Simulation summary

According to transition-state theory with Eckart tunneling on r2SCAN-D4//ωB97X-D3(BJ), the bimolecular gas-phase abstraction step NH2 + Ta(CH3O)5 → NH3 + Ta(CH3O)4(HCHO) (remark: not checked against measurements; overstated, as the saddle lies below the reactants) has a log10 of the rate constant in cm³ molecule⁻¹ s⁻¹ (100 °C, high-pressure limit) of -9.3, a log10 of the rate constant in cm³ molecule⁻¹ s⁻¹ (200 °C, high-pressure limit) of -9.4, a log10 of the rate constant in cm³ molecule⁻¹ s⁻¹ (300 °C, high-pressure limit) of -9.9 and a log10 of the rate constant in cm³ molecule⁻¹ s⁻¹ (400 °C, high-pressure limit) of -10.4.
At the transition-state theory with Eckart tunneling on PBE0-D3(BJ)//ωB97X-D3(BJ) level, the protolytic elimination of HBr from WBr5 + H2O2 to form W(OOH)Br4 in the gas phase (remark: the same calculation in ωB97M-V missed its lab check on rates; strong spin-orbit coupling is left out) shows a log10 of the rate constant in cm³ molecule⁻¹ s⁻¹ (100 °C, high-pressure limit) of -16.9, a log10 of the rate constant in cm³ molecule⁻¹ s⁻¹ (200 °C, high-pressure limit) of -16.4, a log10 of the rate constant in cm³ molecule⁻¹ s⁻¹ (300 °C, high-pressure limit) of -16.1 and a log10 of the rate constant in cm³ molecule⁻¹ s⁻¹ (400 °C, high-pressure limit) of -15.8.
At the transition-state theory with Eckart tunneling on r2SCAN-D4//ωB97X-D3(BJ) level, the gas-phase abstraction Ru(MeCp)2 + CH3 → Ru(cyclo[C(CH2)CHCHCHCH])(MeCp) + CH4 (remark: not checked against measurements) shows a log10 of the rate constant in cm³ molecule⁻¹ s⁻¹ (100 °C, high-pressure limit) of -15.4, a log10 of the rate constant in cm³ molecule⁻¹ s⁻¹ (200 °C, high-pressure limit) of -14.9, a log10 of the rate constant in cm³ molecule⁻¹ s⁻¹ (300 °C, high-pressure limit) of -14.6 and a log10 of the rate constant in cm³ molecule⁻¹ s⁻¹ (400 °C, high-pressure limit) of -14.3.
At the transition-state theory with Eckart tunneling on PW6B95-D3(BJ)//ωB97X-D3(BJ) level, the protolytic elimination of HCl from ReCl5 + H2O2 to form Re(OOH)Cl4 in the gas phase (remark: the same calculation in ωB97M-V missed its lab check on rates; strong spin-orbit coupling is left out) shows a log10 of the rate constant in cm³ molecule⁻¹ s⁻¹ (100 °C, high-pressure limit) of -16.9, a log10 of the rate constant in cm³ molecule⁻¹ s⁻¹ (200 °C, high-pressure limit) of -16.4, a log10 of the rate constant in cm³ molecule⁻¹ s⁻¹ (300 °C, high-pressure limit) of -15.9 and a log10 of the rate constant in cm³ molecule⁻¹ s⁻¹ (400 °C, high-pressure limit) of -15.6.
At the transition-state theory with Eckart tunneling on PW6B95-D3(BJ)//ωB97X-D3(BJ) level, the bimolecular gas-phase insertion step GeH2 + SiH2Cl2 → GeH2ClSiH2Cl (remark: the same calculation in ωB97M-V missed its lab check on rates; may be far slower at low pressure) shows a log10 of the rate constant in cm³ molecule⁻¹ s⁻¹ (100 °C, high-pressure limit) of -14.0, a log10 of the rate constant in cm³ molecule⁻¹ s⁻¹ (200 °C, high-pressure limit) of -13.9, a log10 of the rate constant in cm³ molecule⁻¹ s⁻¹ (300 °C, high-pressure limit) of -13.8 and a log10 of the rate constant in cm³ molecule⁻¹ s⁻¹ (400 °C, high-pressure limit) of -13.7.
At the transition-state theory with Eckart tunneling on r2SCAN-D4//ωB97X-D3(BJ) level, the gas-phase oxidative addition Rh(EtCp)(CO) + CH4 → RhH(EtCp)(CH3)(CO) (remark: the same calculation in ωB97M-V missed its lab check on rates; overstated, as the saddle lies below the reactants; may be far slower at low pressure) shows a log10 of the rate constant in cm³ molecule⁻¹ s⁻¹ (100 °C, high-pressure limit) of -9.3, a log10 of the rate constant in cm³ molecule⁻¹ s⁻¹ (200 °C, high-pressure limit) of -9.5, a log10 of the rate constant in cm³ molecule⁻¹ s⁻¹ (300 °C, high-pressure limit) of -9.9 and a log10 of the rate constant in cm³ molecule⁻¹ s⁻¹ (400 °C, high-pressure limit) of -10.3.
According to transition-state theory with Eckart tunneling on r2SCAN-D4//ωB97X-D3(BJ), the gas-phase silylation reaction NiCl2 + Si2Cl6 → Ni(SiCl3)Cl + SiCl4 (remark: not checked against measurements; needs a change of spin, so may be far slower) has a log10 of the rate constant in cm³ molecule⁻¹ s⁻¹ (100 °C, triplet path, high-pressure limit) of -22.3, a log10 of the rate constant in cm³ molecule⁻¹ s⁻¹ (200 °C, triplet path, high-pressure limit) of -20.5, a log10 of the rate constant in cm³ molecule⁻¹ s⁻¹ (300 °C, triplet path, high-pressure limit) of -19.3 and a log10 of the rate constant in cm³ molecule⁻¹ s⁻¹ (400 °C, triplet path, high-pressure limit) of -18.5.
According to transition-state theory with Eckart tunneling on r2SCAN-D4//ωB97X-D3(BJ), the gas-phase abstraction Mo((CH3)3CN)2Cl2 + H → Mo((CH3)3CN)2Cl + HCl (remark: not checked against measurements; overstated, as the saddle lies below the reactants) has a log10 of the rate constant in cm³ molecule⁻¹ s⁻¹ (100 °C, high-pressure limit) of -8.8, a log10 of the rate constant in cm³ molecule⁻¹ s⁻¹ (200 °C, high-pressure limit) of -9.0, a log10 of the rate constant in cm³ molecule⁻¹ s⁻¹ (300 °C, high-pressure limit) of -9.3 and a log10 of the rate constant in cm³ molecule⁻¹ s⁻¹ (400 °C, high-pressure limit) of -9.5.
At the transition-state theory with Eckart tunneling on r2SCAN-D4//ωB97X-D3(BJ) level, the exchange reaction SiHF3(g) + SiH4(g) → SiH2F2(g) + SiH3F(g) (remark: not checked against measurements) shows a log10 of the rate constant in cm³ molecule⁻¹ s⁻¹ (100 °C, high-pressure limit) of -36.7, a log10 of the rate constant in cm³ molecule⁻¹ s⁻¹ (200 °C, high-pressure limit) of -31.6, a log10 of the rate constant in cm³ molecule⁻¹ s⁻¹ (300 °C, high-pressure limit) of -28.3 and a log10 of the rate constant in cm³ molecule⁻¹ s⁻¹ (400 °C, high-pressure limit) of -25.9.
At the transition-state theory with Eckart tunneling on CCSD(T)//ωB97X-D3(BJ) level, the gas-phase protolysis Al(CH3)ClI + HI → AlClI2 + CH4 (remark: the same calculation in ωB97M-V missed its lab check on rates; its basis overbinds saddles with such heavy atoms, so the barrier is probably too low) shows a log10 of the rate constant in cm³ molecule⁻¹ s⁻¹ (100 °C, high-pressure limit) of -17.9, a log10 of the rate constant in cm³ molecule⁻¹ s⁻¹ (200 °C, high-pressure limit) of -17.1, a log10 of the rate constant in cm³ molecule⁻¹ s⁻¹ (300 °C, high-pressure limit) of -16.5 and a log10 of the rate constant in cm³ molecule⁻¹ s⁻¹ (400 °C, high-pressure limit) of -16.1.
At the transition-state theory with Eckart tunneling on PW6B95-D3(BJ)//ωB97X-D3(BJ) level, the gas-phase ligand exchange SiH(CH3)3 + Si(CH3)3(N(CH3)2) → SiH(CH3)2(N(CH3)2) + Si(CH3)4 (remark: not checked against measurements) shows a log10 of the rate constant in cm³ molecule⁻¹ s⁻¹ (100 °C, high-pressure limit) of -48.8, a log10 of the rate constant in cm³ molecule⁻¹ s⁻¹ (200 °C, high-pressure limit) of -42.2, a log10 of the rate constant in cm³ molecule⁻¹ s⁻¹ (300 °C, high-pressure limit) of -37.8 and a log10 of the rate constant in cm³ molecule⁻¹ s⁻¹ (400 °C, high-pressure limit) of -34.8.
At the transition-state theory with Eckart tunneling on r2SCAN-D4//ωB97X-D3(BJ) level, the gas-phase ligand exchange SiBr4 + SiH(CH3)3 → SiHBr3 + SiBr(CH3)3 (remark: not checked against measurements) shows a log10 of the rate constant in cm³ molecule⁻¹ s⁻¹ (100 °C, high-pressure limit) of -36.2, a log10 of the rate constant in cm³ molecule⁻¹ s⁻¹ (200 °C, high-pressure limit) of -31.6, a log10 of the rate constant in cm³ molecule⁻¹ s⁻¹ (300 °C, high-pressure limit) of -28.6 and a log10 of the rate constant in cm³ molecule⁻¹ s⁻¹ (400 °C, high-pressure limit) of -26.4.
According to transition-state theory with Eckart tunneling on PBE0-D3(BJ)//ωB97X-D3(BJ), the gas-phase protolysis Ni(CH2CHCH2)Cp + CH3CH(CH3)OH → Ni(CH3CH(CH3)O)Cp + CH3CHCH2 (remark: the same calculation in ωB97M-V missed its lab check on rates; needs a change of spin, so may be far slower; another path, which needs no crossing of spins, may set the rate) has a log10 of the rate constant in cm³ molecule⁻¹ s⁻¹ (100 °C, triplet path, high-pressure limit) of -20.7, a log10 of the rate constant in cm³ molecule⁻¹ s⁻¹ (200 °C, triplet path, high-pressure limit) of -19.5, a log10 of the rate constant in cm³ molecule⁻¹ s⁻¹ (300 °C, triplet path, high-pressure limit) of -18.6 and a log10 of the rate constant in cm³ molecule⁻¹ s⁻¹ (400 °C, triplet path, high-pressure limit) of -18.0.
According to transition-state theory with Eckart tunneling on ωB97M-V//ωB97X-D3(BJ), the gas-phase ligand exchange SnH3Cl + SiH4 → SnH4 + SiH3Cl (remark: not checked against measurements) has a log10 of the rate constant in cm³ molecule⁻¹ s⁻¹ (100 °C, high-pressure limit) of -34.4, a log10 of the rate constant in cm³ molecule⁻¹ s⁻¹ (200 °C, high-pressure limit) of -29.7, a log10 of the rate constant in cm³ molecule⁻¹ s⁻¹ (300 °C, high-pressure limit) of -26.6 and a log10 of the rate constant in cm³ molecule⁻¹ s⁻¹ (400 °C, high-pressure limit) of -24.4.
At the transition-state theory with Eckart tunneling on CCSD(T)//ωB97X-D3(BJ) level, the gas-phase oxidative addition Rh(CH2CHCH2)(CO) + HF → RhH(CH2CHCH2)F(CO) (remark: the same calculation in ωB97M-V missed its lab check on rates; may be far slower at low pressure; its basis overbinds saddles with such heavy atoms, so the barrier is probably too low) shows a log10 of the rate constant in cm³ molecule⁻¹ s⁻¹ (100 °C, high-pressure limit) of -19.0, a log10 of the rate constant in cm³ molecule⁻¹ s⁻¹ (200 °C, high-pressure limit) of -17.8, a log10 of the rate constant in cm³ molecule⁻¹ s⁻¹ (300 °C, high-pressure limit) of -17.0 and a log10 of the rate constant in cm³ molecule⁻¹ s⁻¹ (400 °C, high-pressure limit) of -16.3.
At the transition-state theory with Eckart tunneling on PW6B95-D3(BJ)//ωB97X-D3(BJ) level, the abstraction Ta(CH3)3Cl2(g) + Cl(g) → Ta(CH2)(CH3)2Cl2(g) + HCl(g) (remark: not checked against measurements; overstated, as the saddle lies below the reactants) shows a log10 of the rate constant in cm³ molecule⁻¹ s⁻¹ (100 °C, high-pressure limit) of -9.5, a log10 of the rate constant in cm³ molecule⁻¹ s⁻¹ (200 °C, high-pressure limit) of -9.5, a log10 of the rate constant in cm³ molecule⁻¹ s⁻¹ (300 °C, high-pressure limit) of -9.7 and a log10 of the rate constant in cm³ molecule⁻¹ s⁻¹ (400 °C, high-pressure limit) of -9.9.
At the transition-state theory with Eckart tunneling on PBE0-D3(BJ)//ωB97X-D3(BJ) level, the gas-phase ligand exchange Ir(Me-amd)(CO)2 + AlCl3 → IrCl(CO)2 + Al(Me-amd)Cl2 (Me-amd: N,N'-dimethylacetamidinate) (remark: not checked against measurements; in ωB97M-V at 300 °C it's limited by collisions, so only an upper bound; overstated, as the saddle lies below the reactants; the pair may be trapped as a complex) shows a log10 of the rate constant in cm³ molecule⁻¹ s⁻¹ (100 °C, high-pressure limit) of -9.7, a log10 of the rate constant in cm³ molecule⁻¹ s⁻¹ (200 °C, high-pressure limit) of -9.6, a log10 of the rate constant in cm³ molecule⁻¹ s⁻¹ (300 °C, high-pressure limit) of -9.6 and a log10 of the rate constant in cm³ molecule⁻¹ s⁻¹ (400 °C, high-pressure limit) of -9.6.
At the transition-state theory with Eckart tunneling on r2SCAN-D4//ωB97X-D3(BJ) level, the gas-phase protolysis GeCl3OCH3 + CH3OH → GeCl2(OCH3)2 + HCl (remark: the same calculation in ωB97M-V missed its lab check on rates) shows a log10 of the rate constant in cm³ molecule⁻¹ s⁻¹ (100 °C, high-pressure limit) of -22.0, a log10 of the rate constant in cm³ molecule⁻¹ s⁻¹ (200 °C, high-pressure limit) of -20.6, a log10 of the rate constant in cm³ molecule⁻¹ s⁻¹ (300 °C, high-pressure limit) of -19.6 and a log10 of the rate constant in cm³ molecule⁻¹ s⁻¹ (400 °C, high-pressure limit) of -18.9.
According to transition-state theory with Eckart tunneling on PBE0-D3(BJ)//ωB97X-D3(BJ), the gas-phase abstraction Cu(iPr-amd) + O → Cu(CH3CH(CH3)NC(CH3)NC(CH3)CH3) + OH (iPr-amd: N,N'-diisopropylacetamidinate) (remark: not checked against measurements; in ωB97M-V at 300 °C it's limited by collisions, so only an upper bound; overstated, as the saddle lies below the reactants; the pair may be trapped as a complex) has a log10 of the rate constant in cm³ molecule⁻¹ s⁻¹ (100 °C, high-pressure limit) of -9.2, a log10 of the rate constant in cm³ molecule⁻¹ s⁻¹ (200 °C, high-pressure limit) of -9.2, a log10 of the rate constant in cm³ molecule⁻¹ s⁻¹ (300 °C, high-pressure limit) of -9.1 and a log10 of the rate constant in cm³ molecule⁻¹ s⁻¹ (400 °C, high-pressure limit) of -9.1.
At the transition-state theory with Eckart tunneling on ωB97M-V//ωB97X-D3(BJ) level, the protolytic elimination of HBr from BBr3 + CH3CH2OH to form BBr2OCH2CH3 in the gas phase (remark: this method missed its lab check on rates) shows a log10 of the rate constant in cm³ molecule⁻¹ s⁻¹ (100 °C, high-pressure limit) of -15.1, a log10 of the rate constant in cm³ molecule⁻¹ s⁻¹ (200 °C, high-pressure limit) of -15.1, a log10 of the rate constant in cm³ molecule⁻¹ s⁻¹ (300 °C, high-pressure limit) of -15.0 and a log10 of the rate constant in cm³ molecule⁻¹ s⁻¹ (400 °C, high-pressure limit) of -14.9.
At the transition-state theory with Eckart tunneling on r2SCAN-D4//ωB97X-D3(BJ) level, the gas-phase abstraction Rh(EtCp)(CO)2 + Cl → Rh(cyclo[C(CH2CH2)CHCHCHCH])(CO)2 + HCl (remark: not checked against measurements; the pair may be trapped as a complex) shows a log10 of the rate constant in cm³ molecule⁻¹ s⁻¹ (100 °C, high-pressure limit) of -9.4, a log10 of the rate constant in cm³ molecule⁻¹ s⁻¹ (200 °C, high-pressure limit) of -9.4, a log10 of the rate constant in cm³ molecule⁻¹ s⁻¹ (300 °C, high-pressure limit) of -9.4 and a log10 of the rate constant in cm³ molecule⁻¹ s⁻¹ (400 °C, high-pressure limit) of -9.4.
According to transition-state theory with Eckart tunneling on ωB97M-V//ωB97X-D3(BJ), the gas-phase silylation WH2Cp2 + SiHCl3 → WH(SiCl3)Cp2 + H2 (remark: not checked against measurements) has a log10 of the rate constant in cm³ molecule⁻¹ s⁻¹ (100 °C, high-pressure limit) of -36.8, a log10 of the rate constant in cm³ molecule⁻¹ s⁻¹ (200 °C, high-pressure limit) of -32.0, a log10 of the rate constant in cm³ molecule⁻¹ s⁻¹ (300 °C, high-pressure limit) of -28.8 and a log10 of the rate constant in cm³ molecule⁻¹ s⁻¹ (400 °C, high-pressure limit) of -26.6.
According to transition-state theory with Eckart tunneling on ωB97M-V//ωB97X-D3(BJ), the gas-phase abstraction Rh(EtCp)(cod) + OH → Rh(cyclo[C(CH2CH2)CHCHCHCH])(cod) + H2O (cod: 1,5-cyclooctadiene) (remark: not checked against measurements) has a log10 of the rate constant in cm³ molecule⁻¹ s⁻¹ (100 °C, high-pressure limit) of -13.1, a log10 of the rate constant in cm³ molecule⁻¹ s⁻¹ (200 °C, high-pressure limit) of -12.9, a log10 of the rate constant in cm³ molecule⁻¹ s⁻¹ (300 °C, high-pressure limit) of -12.8 and a log10 of the rate constant in cm³ molecule⁻¹ s⁻¹ (400 °C, high-pressure limit) of -12.7.
According to transition-state theory with Eckart tunneling on PW6B95-D3(BJ)//ωB97X-D3(BJ), the exchange reaction TaH2Cl3(g) + SiH4(g) → TaH3Cl2(g) + SiH3Cl(g) (remark: not checked against measurements) has a log10 of the rate constant in cm³ molecule⁻¹ s⁻¹ (100 °C, high-pressure limit) of -24.2, a log10 of the rate constant in cm³ molecule⁻¹ s⁻¹ (200 °C, high-pressure limit) of -21.9, a log10 of the rate constant in cm³ molecule⁻¹ s⁻¹ (300 °C, high-pressure limit) of -20.4 and a log10 of the rate constant in cm³ molecule⁻¹ s⁻¹ (400 °C, high-pressure limit) of -19.3.
At the transition-state theory with Eckart tunneling on PW6B95-D3(BJ)//ωB97X-D3(BJ) level, the gas-phase abstraction WH2Cp2 + Br → WHCp2 + HBr (remark: not checked against measurements; in ωB97M-V at 300 °C it's limited by collisions, so only an upper bound; overstated, as the saddle lies below the reactants; strong spin-orbit coupling is left out) shows a log10 of the rate constant in cm³ molecule⁻¹ s⁻¹ (100 °C, high-pressure limit) of -9.6, a log10 of the rate constant in cm³ molecule⁻¹ s⁻¹ (200 °C, high-pressure limit) of -9.5, a log10 of the rate constant in cm³ molecule⁻¹ s⁻¹ (300 °C, high-pressure limit) of -9.5 and a log10 of the rate constant in cm³ molecule⁻¹ s⁻¹ (400 °C, high-pressure limit) of -9.4.
According to transition-state theory with Eckart tunneling on CCSD(T)//ωB97X-D3(BJ), the protolytic elimination of HCl from GeCl2I2 + HI to form GeClI3 in the gas phase (remark: the same calculation in ωB97M-V missed its lab check on rates; its basis overbinds saddles with such heavy atoms, so the barrier is probably too low) has a log10 of the rate constant in cm³ molecule⁻¹ s⁻¹ (100 °C, high-pressure limit) of -33.6, a log10 of the rate constant in cm³ molecule⁻¹ s⁻¹ (200 °C, high-pressure limit) of -29.4, a log10 of the rate constant in cm³ molecule⁻¹ s⁻¹ (300 °C, high-pressure limit) of -26.7 and a log10 of the rate constant in cm³ molecule⁻¹ s⁻¹ (400 °C, high-pressure limit) of -24.7.
At the transition-state theory with Eckart tunneling on PBE0-D3(BJ)//ωB97X-D3(BJ) level, the gas-phase ligand exchange Ir(cod)Cp + AlH3 → IrH(cod) + AlH2Cp (cod: 1,5-cyclooctadiene) (remark: not checked against measurements; in ωB97M-V at 300 °C it's limited by the products' separation, so only an upper bound; one step's saddle wasn't found in DFT) shows a log10 of the rate constant in cm³ molecule⁻¹ s⁻¹ (100 °C, high-pressure limit) of -26.7, a log10 of the rate constant in cm³ molecule⁻¹ s⁻¹ (200 °C, high-pressure limit) of -22.5, a log10 of the rate constant in cm³ molecule⁻¹ s⁻¹ (300 °C, high-pressure limit) of -19.7 and a log10 of the rate constant in cm³ molecule⁻¹ s⁻¹ (400 °C, high-pressure limit) of -17.8.
At the transition-state theory with Eckart tunneling on CCSD(T)//ωB97X-D3(BJ) level, the protolytic elimination of HF from Pt(OH)F5 + H2O to form Pt(OH)2F4 in the gas phase (remark: the same calculation in ωB97M-V missed its lab check on rates; strong spin-orbit coupling is left out; its basis overbinds saddles with such heavy atoms, so the barrier is probably too low) shows a log10 of the rate constant in cm³ molecule⁻¹ s⁻¹ (100 °C, high-pressure limit) of -16.3, a log10 of the rate constant in cm³ molecule⁻¹ s⁻¹ (200 °C, high-pressure limit) of -15.5, a log10 of the rate constant in cm³ molecule⁻¹ s⁻¹ (300 °C, high-pressure limit) of -14.9 and a log10 of the rate constant in cm³ molecule⁻¹ s⁻¹ (400 °C, high-pressure limit) of -14.5.
At the transition-state theory with Eckart tunneling on ωB97M-V//ωB97X-D3(BJ) level, the gas-phase protolysis Ru(acac)3 + HCl → Ru(acac)2Cl + Hacac (Hacac: acetylacetone (enol), acac: acetylacetonate) (remark: this method missed its lab check on rates) shows a log10 of the rate constant in cm³ molecule⁻¹ s⁻¹ (100 °C, high-pressure limit) of -24.7, a log10 of the rate constant in cm³ molecule⁻¹ s⁻¹ (200 °C, high-pressure limit) of -22.4, a log10 of the rate constant in cm³ molecule⁻¹ s⁻¹ (300 °C, high-pressure limit) of -20.9 and a log10 of the rate constant in cm³ molecule⁻¹ s⁻¹ (400 °C, high-pressure limit) of -19.8.
According to transition-state theory with Eckart tunneling on PW6B95-D3(BJ)//ωB97X-D3(BJ), the addition WO2Cl2(g) + HBr(g) → WO(OH)BrCl2(g) (remark: not checked against measurements; part of the path wasn't followed, so the barrier may be higher; may be far slower at low pressure) has a log10 of the rate constant in cm³ molecule⁻¹ s⁻¹ (100 °C, high-pressure limit) of -18.3, a log10 of the rate constant in cm³ molecule⁻¹ s⁻¹ (200 °C, high-pressure limit) of -17.3, a log10 of the rate constant in cm³ molecule⁻¹ s⁻¹ (300 °C, high-pressure limit) of -16.6 and a log10 of the rate constant in cm³ molecule⁻¹ s⁻¹ (400 °C, high-pressure limit) of -16.1.
According to transition-state theory with Eckart tunneling on PW6B95-D3(BJ)//ωB97X-D3(BJ), the gas-phase abstraction by CH3 from Ir(EtCp)(CO)2, giving Ir(cyclo[C(CHCH3)CHCHCHCH])(CO)2 and CH4 (remark: not checked against measurements) has a log10 of the rate constant in cm³ molecule⁻¹ s⁻¹ (100 °C, high-pressure limit) of -16.6, a log10 of the rate constant in cm³ molecule⁻¹ s⁻¹ (200 °C, high-pressure limit) of -16.0, a log10 of the rate constant in cm³ molecule⁻¹ s⁻¹ (300 °C, high-pressure limit) of -15.5 and a log10 of the rate constant in cm³ molecule⁻¹ s⁻¹ (400 °C, high-pressure limit) of -15.1.
According to transition-state theory with Eckart tunneling on PBE0-D3(BJ)//ωB97X-D3(BJ), the gas-phase ligand exchange InCl3 + Si(CH3)3(N(CH3)2) → In(N(CH3)2)Cl2 + SiCl(CH3)3 (remark: not checked against measurements; the pair may be trapped as a complex) has a log10 of the rate constant in cm³ molecule⁻¹ s⁻¹ (100 °C, high-pressure limit) of -20.8, a log10 of the rate constant in cm³ molecule⁻¹ s⁻¹ (200 °C, high-pressure limit) of -19.9, a log10 of the rate constant in cm³ molecule⁻¹ s⁻¹ (300 °C, high-pressure limit) of -19.3 and a log10 of the rate constant in cm³ molecule⁻¹ s⁻¹ (400 °C, high-pressure limit) of -18.8.